Relaxed structures from a DFT study of interstitial O near the interface of Al2O3 on GaN(0001)

They can include metastable forms and reference structures, such as a clean host or a free molecule. Learned potentials proposed many of the starting structures, and made any amorphous part.

A periodic cell (Al52Ga75H4N75O80, charge +1, net moment 1 μB), relaxed in r2SCAN:
286
Lattice="11.4785 0 0 -0.4415 11.47 0 -0.3313 -0.3754 23.6772" pbc="T T T"
N 5.608 3.252 0.001
N 8.751 2.438 0.118
N 2.535 4.005 0.067
N 10.963 4.781 0.114
N 7.873 5.474 0.064
N 6.96 8.552 0.136
N 3.893 9.382 0.137
N 6.528 0.174 0.232
N 0.33 1.682 0.214
N 4.743 6.283 0.154
N 1.668 7.079 0.242
N 10.047 7.838 0.235
N 9.15 10.856 0.259
N 0.737 10.122 0.376
Ga 5.175 1.5 0.686
Ga 2.154 2.198 0.695
Ga 7.373 3.724 0.687
Ga 4.319 4.484 0.743
Ga 2.59 10.665 0.74
Ga 8.294 0.707 0.83
Ga 10.473 3.016 0.769
Ga 1.23 5.243 0.783
Ga 9.582 6.007 0.782
Ga 6.561 6.746 0.75
Ga 3.471 7.592 0.787
Ga 5.666 9.824 0.801
Ga 0.303 8.298 0.899
Ga 8.682 9.064 0.871
Ga 10.869 11.41 0.918
N 5.175 1.443 2.673
N 2.101 2.202 2.674
N 10.496 2.978 2.727
N 7.395 3.72 2.688
N 4.302 4.494 2.709
N 1.226 5.263 2.733
N 9.61 6.02 2.743
N 6.525 6.784 2.72
N 3.424 7.568 2.735
N 5.634 9.852 2.747
N 2.527 10.625 2.706
N 8.278 0.683 2.77
N 0.335 8.31 2.821
N 8.716 9.085 2.804
N 10.912 11.398 2.834
Ga 3.421 0.938 3.346
Ga 5.635 3.217 3.331
Ga 7.838 5.496 3.348
Ga 4.756 6.278 3.342
Ga 6.497 0.18 3.359
Ga 0.346 1.72 3.392
Ga 8.723 2.474 3.369
Ga 2.545 3.976 3.354
Ga 10.938 4.755 3.382
Ga 1.673 7.034 3.402
Ga 10.037 7.795 3.414
Ga 6.944 8.564 3.392
Ga 3.858 9.355 3.365
Ga 0.778 10.112 3.41
Ga 9.143 10.874 3.432
N 6.506 0.178 5.312
N 3.411 0.934 5.304
N 0.34 1.699 5.342
N 8.733 2.463 5.328
N 5.632 3.222 5.293
N 2.53 3.981 5.315
N 10.934 4.748 5.339
N 7.841 5.514 5.305
N 4.748 6.29 5.3
N 1.657 7.036 5.348
N 6.953 8.585 5.339
N 3.854 9.354 5.318
N 10.046 7.804 5.358
N 0.774 10.103 5.354
N 9.163 10.873 5.371
Ga 5.174 1.445 5.946
Ga 7.396 3.736 5.946
Ga 4.303 4.501 5.921
Ga 6.518 6.793 5.942
Ga 11.377 -0.084 5.998
Ga 8.269 0.681 5.972
Ga 2.097 2.203 5.985
Ga 10.495 2.967 5.989
Ga 1.215 5.256 5.992
Ga 9.598 6.019 5.972
Ga 3.423 7.566 5.953
Ga 0.333 8.317 5.991
Ga 8.725 9.085 5.989
Ga 5.62 9.867 5.957
Ga 2.533 10.627 5.979
N 8.279 0.663 7.92
N 5.165 1.444 7.891
N 2.09 2.195 7.941
N 10.509 2.947 7.946
N 7.406 3.734 7.893
N 4.303 4.507 7.862
N 9.599 6.014 7.918
N 6.531 6.808 7.885
N 3.416 7.57 7.898
N 0.338 8.307 7.941
N 8.753 9.082 7.931
N 5.619 9.875 7.903
N 2.525 10.624 7.925
N -0.083 -0.101 7.951
N 1.208 5.254 7.958
Ga 8.727 2.446 8.544
Ga 5.627 3.228 8.499
Ga 2.564 3.973 8.548
Ga 4.76 6.294 8.486
Ga 6.965 8.607 8.52
Ga 3.854 9.355 8.549
Ga 6.498 0.194 8.562
Ga 3.416 0.924 8.593
Ga 0.342 1.661 8.637
Ga 10.898 4.743 8.587
Ga 7.834 5.521 8.557
Ga 1.668 7.05 8.58
Ga 10.059 7.78 8.593
Ga 0.783 10.076 8.618
Ga 9.185 10.871 8.582
N 5.622 3.252 10.417
N 4.769 6.317 10.401
N 6.975 8.659 10.445
N 6.472 0.24 10.504
N 3.389 0.921 10.542
N 8.728 2.444 10.476
N 2.59 3.973 10.501
N 7.807 5.53 10.511
N 10.063 7.748 10.54
N 3.84 9.367 10.486
N 9.209 10.877 10.52
N 0.338 1.629 10.626
N 10.868 4.741 10.554
N 1.685 7.028 10.555
N 0.797 10.015 10.573
Ga 7.38 3.72 11.044
Ga 1.215 5.217 11.009
Ga 10.464 2.924 11.138
Ga 4.365 4.554 11.068
Ga 6.496 6.86 11.069
Ga 3.474 7.577 11.098
Ga 8.759 9.103 11.096
Ga 5.619 9.913 11.073
Ga 8.267 0.661 11.175
Ga 5.136 1.524 11.176
Ga 2.114 2.213 11.214
Ga 2.526 10.611 11.222
Ga 9.525 6.018 11.281
Ga 0.33 8.24 11.265
Ga -0.523 11.264 11.301
H 8.305 0.576 12.703
O 1.112 5.048 12.839
O 6.565 7.37 12.825
O 4.779 1.972 12.928
O 7.305 3.385 12.863
O 4.761 4.791 12.895
O 3.844 7.474 12.895
O 9.053 8.947 12.915
O 5.314 9.961 12.884
O 1.818 2.476 13.041
O 10.376 3.022 13.058
O 9.028 6.131 13.126
O -0.257 10.676 13.074
O 2.54 10.841 13.102
O 0.224 7.867 13.164
Al 5.59 3.334 13.73
Al 8.115 7.661 13.663
Al 0.484 3.609 13.78
Al 5.271 8.338 13.813
Al 8.713 2.91 13.865
Al 3.984 6.033 13.941
Al 0.828 6.393 13.943
Al 4.147 10.838 13.948
Al 10.544 9.193 14.075
Al 1.095 11.169 14.304
Al 2.804 2.436 14.539
O 8.595 1.331 14.695
O -0.301 5.244 14.817
O 2.391 6.225 14.807
O 6.948 8.608 14.849
Al 9.336 5.738 14.909
O 5.476 0.467 14.995
O 4.077 3.659 14.97
O 5.077 6.822 15.046
O 4.205 9.367 14.973
O 0.319 0.829 15.065
O 9.677 7.628 15.097
O 2.971 0.787 15.235
O 6.615 2.99 15.216
O 8.986 4.004 15.173
O 9.408 10.227 15.195
Al 10.063 0.487 15.328
O 0.677 9.681 15.271
O 1.31 3.171 15.354
Al 6.977 1.17 15.566
O 7.533 5.935 15.589
Al 7.937 9.627 15.956
Al 6.496 7.292 16.11
Al 7.476 4.217 16.267
Al 4.459 0.846 16.499
O 7.252 11.114 16.521
Al 0.544 1.933 16.556
Al -0.198 5.002 16.619
Al 2.36 6.489 16.564
Al 4.354 4 16.694
Al 4.022 9.126 16.67
O 10.247 1.379 16.819
O 9.705 5.817 16.936
O 2.495 8.225 16.92
O 0.712 6.389 17.013
Al 9.637 7.612 17.01
Al 0.908 9.216 16.95
O 7.964 8.231 17.064
O 6.132 1.43 17.193
O 3.818 2.414 17.271
O 5.941 4.567 17.329
O 5.313 8.029 17.316
O 3.258 5.236 17.427
O 3.946 10.74 17.407
O -0.087 3.48 17.489
O 10.722 8.932 17.519
O 8.508 3.807 17.761
O 1.368 1.26 17.957
Al 9.589 2.449 18.031
Al 7.191 0.395 18.062
O 1.567 9.919 18.52
Al 9.076 5.341 18.682
O 8.489 1.249 18.811
Al 3.516 2.4 19.011
O 9.687 7.173 19.003
Al 5.129 7.692 19.046
Al 5.954 4.679 19.144
O 8.602 10.231 19.137
Al 1.565 0.069 19.175
O 5.895 10.83 19.197
O 2.191 3.621 19.326
Al 10.074 9.127 19.288
Al 4.104 10.69 19.294
Al 0.35 3.413 19.362
O 10.738 4.91 19.411
Al 2.981 5.301 19.361
O 4.704 6.024 19.426
O 3.802 8.832 19.359
O 3.492 0.688 19.474
O 10.643 2.098 19.489
O 1.743 6.608 19.468
Al 2.017 8.407 19.542
Al 9.868 0.444 19.684
O 4.923 3.322 19.666
O 7.567 5.191 19.71
O -0.58 10.819 19.718
Al -0.146 6.608 19.782
O 6.557 8.132 19.909
Al 7.102 9.763 19.86
O 0.147 8.411 20.002
O 1.729 -0.001 21.046
O 9.527 9.037 21.22
Al 0.516 9.845 21.157
O 0.567 3.609 21.29
O 3.076 5.128 21.283
O 2.071 8.858 21.306
O 4.038 10.694 21.284
O 9.31 0.578 21.414
O 6.738 2.073 21.383
O 3.503 2.342 21.536
O 10.773 6.267 21.52
Al 5.295 2.984 21.594
O 8.976 3.817 21.58
O 5.819 4.782 21.585
O 7.105 9.848 21.64
Al 3.285 0.539 21.675
Al 7.608 5.097 21.66
O 4.822 7.676 21.706
Al 2.262 3.645 21.849
O 7.957 6.859 21.757
Al 8.363 2.089 21.894
Al 10.621 4.486 21.896
Al 6.635 8.093 21.85
Al 3.678 9.073 21.943
Al 4.492 5.924 21.96
Al 9.595 7.479 22.057
Al 8.743 10.398 22.101
O -0.211 9.708 22.725
H 6.241 -0.232 22.886
H -0.041 1.227 22.873
H 1.28 6.749 22.9
N 3.113 0.539 23.644

A periodic cell (Al52Ga75H4N75O80), relaxed in r2SCAN:
286
Lattice="11.4785 0 0 -0.4415 11.47 0 -0.3313 -0.3754 23.6772" pbc="T T T"
N 7.848 5.492 0.048
N 2.517 4.013 0.088
N 10.945 4.782 0.122
N 6.952 8.541 0.128
N 0.813 10.099 0.063
N 6.526 0.168 0.218
N 0.323 1.688 0.196
N 8.717 2.469 0.159
N 4.742 6.272 0.169
N 3.895 9.357 0.163
N 9.127 10.875 0.199
N 1.673 7.065 0.26
N 10.034 7.791 0.366
Ga 5.153 1.48 0.649
Ga 2.146 2.191 0.689
Ga 7.34 3.742 0.688
Ga 2.546 10.632 0.739
Ga 8.304 0.707 0.817
Ga 10.466 3.007 0.772
Ga 4.304 4.472 0.751
Ga 1.208 5.246 0.802
Ga 9.56 5.975 0.827
Ga 6.558 6.754 0.764
Ga 3.472 7.576 0.815
Ga 0.334 8.368 0.842
Ga 5.667 9.819 0.795
Ga 10.927 11.323 0.754
Ga 8.673 9.095 0.857
N 5.187 1.441 2.655
N 2.114 2.201 2.67
N 10.505 2.973 2.731
N 7.391 3.732 2.693
N 4.308 4.493 2.718
N 6.532 6.788 2.735
N 5.647 9.851 2.747
N 2.549 10.623 2.712
N 10.946 11.371 2.722
N 8.29 0.684 2.766
N 1.226 5.266 2.751
N 9.61 6.003 2.78
N 3.437 7.565 2.758
N 0.358 8.332 2.783
N 8.72 9.093 2.798
Ga 6.511 0.179 3.347
Ga 3.437 0.936 3.331
Ga 0.353 1.689 3.34
Ga 5.638 3.212 3.328
Ga 8.726 2.477 3.354
Ga 2.548 3.977 3.351
Ga 10.944 4.746 3.394
Ga 7.836 5.499 3.367
Ga 4.766 6.277 3.353
Ga 1.675 7.047 3.395
Ga 10.055 7.804 3.376
Ga 6.958 8.571 3.394
Ga 3.876 9.359 3.367
Ga 0.796 10.119 3.388
Ga 9.18 10.88 3.386
N 6.527 0.172 5.312
N 3.435 0.933 5.3
N 0.359 1.689 5.312
N 8.75 2.465 5.326
N 5.651 3.221 5.3
N 2.55 3.985 5.319
N 7.857 5.52 5.325
N 4.771 6.293 5.315
N 10.069 7.809 5.342
N 6.976 8.588 5.349
N 3.88 9.354 5.329
N 0.796 10.108 5.346
N 9.196 10.876 5.346
N 10.953 4.751 5.354
N 1.675 7.044 5.353
Ga 8.298 0.673 5.945
Ga 5.198 1.439 5.936
Ga 7.419 3.739 5.94
Ga 4.326 4.503 5.917
Ga -0.078 -0.085 5.983
Ga 2.117 2.199 5.955
Ga 10.522 2.96 5.963
Ga 1.237 5.26 5.984
Ga 9.62 6.029 5.965
Ga 6.542 6.799 5.951
Ga 3.446 7.567 5.952
Ga 0.349 8.325 5.981
Ga 8.754 9.089 5.974
Ga 5.647 9.863 5.963
Ga 2.557 10.626 5.968
N 8.31 0.658 7.908
N 5.195 1.439 7.892
N 2.122 2.201 7.923
N 10.544 2.957 7.935
N 7.439 3.749 7.9
N 4.336 4.521 7.87
N 9.624 6.032 7.929
N 6.565 6.818 7.904
N 3.451 7.572 7.911
N 0.357 8.32 7.949
N 8.78 9.088 7.938
N 5.653 9.864 7.927
N 2.556 10.624 7.93
N -0.057 -0.092 7.952
N 1.238 5.263 7.967
Ga 6.531 0.189 8.545
Ga 8.759 2.444 8.498
Ga 5.656 3.23 8.468
Ga 2.597 3.976 8.524
Ga 4.801 6.307 8.499
Ga 7.004 8.606 8.546
Ga 3.439 0.931 8.573
Ga 0.38 1.675 8.606
Ga 10.921 4.759 8.567
Ga 7.862 5.541 8.565
Ga 1.697 7.067 8.559
Ga 10.08 7.795 8.603
Ga 3.88 9.356 8.556
Ga 0.811 10.089 8.609
Ga 9.213 10.873 8.576
N 8.771 2.442 10.435
N 5.665 3.244 10.391
N 4.839 6.332 10.432
N 6.513 0.222 10.503
N 3.414 0.932 10.54
N 2.639 3.98 10.494
N 1.717 7.051 10.545
N 7.032 8.648 10.5
N 3.871 9.357 10.516
N 9.246 10.881 10.534
N 0.391 1.66 10.614
N 10.898 4.765 10.559
N 7.842 5.548 10.551
N 10.09 7.765 10.579
N 0.83 10.041 10.586
Ga 7.429 3.713 10.97
Ga 4.424 4.555 11.031
Ga 1.261 5.235 10.95
Ga 8.307 0.669 11.148
Ga 5.178 1.509 11.124
Ga 10.5 2.937 11.07
Ga 3.507 7.552 11.106
Ga 5.663 9.896 11.065
Ga 2.16 2.236 11.22
Ga 6.556 6.876 11.176
Ga 0.368 8.263 11.241
Ga 8.808 9.118 11.162
Ga 2.568 10.625 11.22
Ga -0.039 -0.16 11.269
Ga 9.551 6.036 11.317
H 8.352 0.644 12.682
O 7.381 3.33 12.791
O 1.231 5.101 12.789
O 4.872 1.918 12.892
O 4.881 4.725 12.866
O 3.864 7.299 12.915
O 5.362 9.85 12.89
O 10.413 3.021 13.01
O 6.667 7.444 12.983
O 9.142 9.018 13.018
O 1.832 2.531 13.091
O -0.201 10.852 13.088
O 2.623 10.886 13.125
O 9.042 6.179 13.204
O 0.27 7.958 13.183
Al 5.727 3.272 13.571
Al 0.479 3.69 13.69
Al 8.774 2.854 13.777
Al 8.246 7.744 13.845
Al 5.188 8.206 13.781
Al 0.872 6.446 13.878
Al 4.234 10.763 13.918
Al 3.97 5.793 14.017
Al 10.682 9.371 14.067
Al 1.629 -0.121 14.289
Al 2.734 2.616 14.638
O -0.275 5.208 14.643
O 8.626 1.335 14.693
O 2.378 6.268 14.808
Al 9.439 5.65 14.939
O 5.444 0.421 14.996
O 3.895 3.964 14.985
O 4.296 9.302 14.984
O 8.819 3.988 15.067
O 5.089 6.716 15.06
O 0.387 0.921 15.156
O 6.48 2.931 15.167
O 0.828 9.837 15.209
O 2.952 0.971 15.264
O 9.734 7.52 15.25
O 7.238 8.452 15.291
O 9.541 10.268 15.296
Al 10.12 0.549 15.36
O 1.188 3.361 15.403
Al 6.975 1.108 15.518
O 7.572 5.836 15.877
Al 6.314 7.206 16.227
Al 7.379 4.003 16.321
Al 8.163 9.669 16.261
Al 0.065 4.755 16.416
O 7.229 11.138 16.432
Al 4.462 0.906 16.484
Al 2.342 6.583 16.538
Al 0.579 1.944 16.712
Al 4.261 4.083 16.738
Al 4.073 9.193 16.699
O 10.27 1.497 16.822
O 9.912 5.49 16.794
O 0.634 6.419 16.788
O 2.543 8.289 16.844
Al 1.096 9.386 16.877
Al 10.415 7.229 16.953
O 6.15 1.445 17.17
O 3.803 2.461 17.236
O 7.646 6.483 17.249
O 5.864 4.487 17.35
O -0.486 8.846 17.335
O 3.136 5.301 17.432
O 5.286 8.078 17.394
O 3.94 10.804 17.421
O 0.086 3.49 17.599
O 8.434 3.695 17.746
Al 7.137 0.321 18.019
O 8.373 9.323 17.974
O 1.584 1.382 18.088
Al 9.495 2.368 18.107
Al 8.98 5.369 18.513
O 1.62 9.951 18.503
O 9.817 7.102 18.723
O 8.518 1.02 18.786
Al 10.11 9.364 18.856
Al 3.3 2.343 18.96
O -0.694 11.087 18.964
Al 5.055 7.687 19.143
O 5.949 10.674 19.149
Al 1.471 0.006 19.201
Al 5.882 4.638 19.206
Al 0.273 3.504 19.435
O 2.131 3.693 19.373
Al 2.881 5.356 19.406
O 4.62 6.002 19.397
O 1.609 6.673 19.412
O 3.708 8.818 19.416
Al 4.112 10.658 19.381
O 10.556 2.185 19.537
O 10.624 4.93 19.495
O 3.428 0.641 19.616
Al 1.851 8.489 19.631
Al 7.327 9.577 19.626
O 4.811 3.26 19.666
O 7.54 5.149 19.698
Al 9.912 0.496 19.81
Al -0.255 6.667 19.817
O 6.567 8.028 19.882
O -0.008 8.561 19.984
O 8.933 10.185 20.094
O 1.486 -0.254 21.086
O 0.53 3.629 21.328
O 3.011 5.178 21.312
O 3.93 10.619 21.309
O 6.733 2.093 21.361
O 1.973 8.661 21.443
O 9.39 0.731 21.532
O 5.787 4.78 21.522
Al 3.128 0.473 21.641
O 3.391 2.307 21.564
Al 5.236 2.938 21.559
O 8.944 3.854 21.615
Al 7.601 5.126 21.619
O 10.783 6.325 21.563
O 7.119 9.759 21.578
O 8.034 6.914 21.721
O 4.807 7.644 21.672
Al 6.629 8.094 21.834
Al 0.408 9.574 21.775
Al 2.227 3.66 21.876
Al 10.583 4.522 21.9
Al 8.342 2.143 21.953
Al 4.469 5.904 21.989
Al 3.623 8.996 21.98
O 10.102 9.166 21.966
Al 8.733 10.414 21.971
Al 9.632 7.488 22.227
H 6.255 -0.261 22.874
H -0.06 1.301 22.852
H 1.333 6.715 22.917
N 3.078 0.513 23.629
N 5.249 2.871 23.654

A periodic cell (Al52Ga75H4N75O80, charge -2), relaxed in r2SCAN:
286
Lattice="11.4785 0 0 -0.4415 11.47 0 -0.3313 -0.3754 23.6772" pbc="T T T"
N 5.629 3.258 0.019
N 0.837 10.114 0.047
N 2.591 4.019 0.101
N 11.014 4.8 0.06
N 7.9 5.506 0.086
N 6.977 8.554 0.148
N 6.558 0.184 0.227
N 0.366 1.7 0.196
N 8.766 2.488 0.177
N 4.765 6.292 0.217
N 3.917 9.384 0.159
N 9.153 10.894 0.208
N 1.711 7.086 0.263
N 10.058 7.821 0.372
Ga 5.189 1.498 0.646
Ga 2.182 2.208 0.683
Ga 10.522 3.047 0.741
Ga 7.385 3.754 0.699
Ga 2.569 10.654 0.717
Ga 10.955 11.341 0.738
Ga 8.338 0.73 0.816
Ga 4.357 4.486 0.772
Ga 1.251 5.253 0.769
Ga 9.634 5.978 0.79
Ga 6.595 6.763 0.77
Ga 3.501 7.603 0.821
Ga 0.362 8.383 0.826
Ga 5.691 9.834 0.791
Ga 8.697 9.113 0.856
N 5.21 1.448 2.664
N 2.142 2.209 2.671
N 10.538 2.987 2.721
N 7.421 3.739 2.711
N 4.338 4.502 2.742
N 1.259 5.275 2.738
N 6.559 6.797 2.748
N 2.569 10.637 2.703
N 10.971 11.381 2.716
N 8.314 0.695 2.771
N 9.647 6.011 2.767
N 3.46 7.581 2.768
N 0.383 8.344 2.777
N 8.742 9.104 2.803
N 5.667 9.862 2.75
Ga 6.535 0.188 3.346
Ga 3.46 0.944 3.33
Ga 0.378 1.699 3.329
Ga 8.761 2.488 3.347
Ga 5.666 3.218 3.331
Ga 2.573 3.986 3.346
Ga 10.977 4.757 3.381
Ga 7.873 5.511 3.356
Ga 4.791 6.289 3.354
Ga 1.696 7.054 3.386
Ga 10.079 7.811 3.36
Ga 6.98 8.581 3.391
Ga 3.893 9.374 3.364
Ga 0.818 10.129 3.379
Ga 9.205 10.89 3.38
N 6.541 0.174 5.314
N 3.449 0.935 5.303
N 0.375 1.689 5.306
N 8.769 2.467 5.324
N 5.666 3.222 5.305
N 2.563 3.986 5.319
N 10.971 4.754 5.348
N 7.875 5.525 5.32
N 4.783 6.297 5.319
N 1.688 7.047 5.348
N 10.084 7.813 5.333
N 6.989 8.592 5.347
N 3.89 9.36 5.329
N 0.81 10.112 5.341
N 9.212 10.878 5.342
Ga 8.314 0.674 5.942
Ga 5.212 1.441 5.938
Ga 7.437 3.742 5.932
Ga 4.338 4.505 5.916
Ga 6.555 6.801 5.947
Ga -0.065 -0.084 5.982
Ga 2.129 2.201 5.956
Ga 10.54 2.962 5.958
Ga 1.252 5.263 5.981
Ga 9.637 6.033 5.958
Ga 3.457 7.571 5.951
Ga 0.362 8.327 5.976
Ga 8.767 9.091 5.968
Ga 5.658 9.863 5.962
Ga 2.568 10.629 5.971
N -0.056 -0.1 7.95
N 8.315 0.649 7.902
N 5.199 1.435 7.892
N 2.123 2.196 7.924
N 10.553 2.949 7.927
N 7.445 3.746 7.889
N 4.336 4.515 7.868
N 9.631 6.031 7.92
N 6.564 6.815 7.898
N 3.451 7.568 7.909
N 0.362 8.317 7.942
N 8.779 9.083 7.929
N 5.651 9.857 7.921
N 2.557 10.62 7.932
N 1.243 5.258 7.96
Ga 6.535 0.178 8.541
Ga 8.764 2.438 8.487
Ga 5.661 3.229 8.466
Ga 2.597 3.971 8.533
Ga 4.8 6.301 8.501
Ga 7.005 8.601 8.549
Ga 3.44 0.927 8.578
Ga 0.381 1.664 8.615
Ga 10.925 4.753 8.562
Ga 7.865 5.54 8.557
Ga 1.695 7.061 8.563
Ga 10.082 7.796 8.604
Ga 3.88 9.35 8.563
Ga 0.811 10.084 8.617
Ga 9.215 10.861 8.585
N 8.767 2.428 10.414
N 5.666 3.241 10.386
N 4.822 6.317 10.43
N 6.507 0.198 10.49
N 3.409 0.925 10.538
N 2.628 3.967 10.502
N 10.893 4.75 10.539
N 7.835 5.547 10.528
N 1.702 7.037 10.54
N 7.016 8.636 10.493
N 3.857 9.344 10.518
N 9.233 10.856 10.539
N 0.381 1.633 10.615
N 10.083 7.77 10.564
N 0.819 10.032 10.587
Ga 7.439 3.713 10.959
Ga 4.416 4.542 11.047
Ga 1.248 5.223 10.966
Ga 8.299 0.657 11.137
Ga 5.184 1.494 11.106
Ga 10.494 2.922 11.066
Ga 3.489 7.536 11.119
Ga 5.65 9.878 11.088
Ga 2.144 2.22 11.236
Ga 6.536 6.864 11.172
Ga 8.784 9.093 11.198
Ga 2.553 10.617 11.226
Ga 9.555 6.037 11.298
Ga 0.356 8.255 11.257
Ga -0.503 11.277 11.306
H 8.329 0.642 12.666
O 7.409 3.347 12.773
O 1.174 5.077 12.797
O 4.917 1.882 12.868
O 4.85 4.695 12.881
O 3.799 7.262 12.922
O 5.314 9.835 12.899
O 10.393 2.98 12.98
O 6.575 7.427 12.961
O 9.03 8.947 13.041
O 1.785 2.512 13.094
O 9.071 6.174 13.126
O -0.275 10.767 13.111
O 2.564 10.89 13.117
O 0.246 7.927 13.156
Al 5.75 3.254 13.543
Al 0.416 3.676 13.713
Al 8.764 2.797 13.787
Al 5.117 8.166 13.831
Al 0.81 6.424 13.892
Al 8.119 7.638 13.877
Al 4.181 10.765 13.916
Al 3.926 5.767 14.049
Al 10.552 9.231 14.149
Al 1.538 -0.188 14.309
O 8.578 1.257 14.651
Al 2.639 2.568 14.664
O -0.338 5.204 14.65
O 2.31 6.242 14.827
Al 9.307 5.616 14.876
O 4.181 9.3 14.949
O 5.404 0.408 15.001
O 3.797 3.912 14.971
O 6.535 2.907 15.103
O 8.98 3.864 15.109
O 5.01 6.717 15.088
O 0.312 0.866 15.191
O 9.837 7.61 15.196
O 0.786 9.783 15.236
O 2.898 0.929 15.276
O 7.501 5.813 15.271
O 7.22 8.409 15.33
O 9.477 10.241 15.34
Al 10.04 0.514 15.405
O 1.098 3.302 15.414
Al 6.936 1.111 15.524
Al 7.384 4.162 16.147
Al 6.426 6.982 16.242
Al 8.09 9.643 16.292
Al -0.142 4.783 16.43
Al 4.416 0.879 16.496
O 7.212 11.153 16.472
Al 2.269 6.551 16.562
Al 0.463 1.96 16.71
Al 4.161 4.04 16.707
O 9.722 5.607 16.739
Al 4.046 9.152 16.666
O 10.161 1.532 16.826
O 0.557 6.377 16.832
O 2.496 8.258 16.873
Al 1.083 9.383 16.905
Al 10.394 7.256 16.953
O 6.083 1.437 17.162
O 5.789 4.427 17.157
O 3.749 2.427 17.282
O 5.292 8.11 17.297
O 3.095 5.282 17.436
O -0.492 8.843 17.398
O 3.913 10.768 17.405
O -0.073 3.529 17.612
O 8.32 3.804 17.704
O 7.148 6.43 17.757
Al 7.116 0.382 18.035
O 8.391 9.3 18.001
O 1.41 1.447 18.124
Al 9.446 2.513 18.107
Al 8.573 5.623 18.392
O 1.627 9.991 18.513
O 8.473 1.118 18.801
O 9.839 6.975 18.765
Al 10.11 9.416 18.889
Al 5.979 4.755 18.96
Al 5.157 7.664 18.999
O 10.772 11.113 19.005
Al 3.515 2.415 19.073
Al 1.462 0.055 19.198
O 5.949 10.711 19.152
Al 4.113 10.633 19.338
Al 0.404 3.372 19.432
O 2.24 3.681 19.389
Al 2.917 5.386 19.406
O 4.656 6.008 19.357
O 1.67 6.716 19.401
O 3.76 8.794 19.398
O 10.503 2.235 19.543
O 3.452 0.669 19.576
O 4.986 3.341 19.638
Al 1.901 8.507 19.613
Al 7.311 9.609 19.639
Al 9.88 0.561 19.791
O -0.469 4.871 19.811
O 7.533 5.063 19.817
Al -0.193 6.646 19.85
O 6.533 8.091 19.944
O 0.006 8.578 19.985
O 8.902 10.241 20.094
O 1.525 -0.226 21.078
O 3.036 5.188 21.327
O 3.946 10.625 21.282
O 6.793 2.098 21.414
O 0.636 3.362 21.415
O 1.998 8.685 21.43
O 9.427 0.757 21.545
O 3.522 2.326 21.51
Al 5.342 3.012 21.54
Al 3.176 0.487 21.613
O 9.01 3.875 21.647
O 10.847 6.406 21.621
O 7.129 9.789 21.622
Al 10.711 4.515 21.698
O 5.808 4.803 21.684
Al 7.628 5.121 21.654
O 8.047 6.932 21.74
O 4.819 7.646 21.742
Al 0.423 9.586 21.737
Al 6.635 8.111 21.836
Al 2.305 3.631 21.883
Al 8.411 2.185 21.965
Al 4.488 5.916 22.031
Al 3.651 9.001 21.961
O 10.108 9.205 21.955
Al 8.746 10.449 21.97
Al 9.648 7.516 22.226
H 6.295 -0.245 22.883
H 0.003 1.342 22.852
H 1.359 6.741 22.92
N 3.115 0.537 23.613
